When orthorhombic RhIrGe [#62] is calculated with r2SCAN, the atomic volume is 14.1 Å^3/atom. We ran r2SCAN+rVV10 on orthorhombic Rb<sub>3</sub>Mg<sub>3</sub>CH<sub>3</sub>Br<sub>8</sub> [#40] and found that its atomic volume is 24.6 Å^3/atom.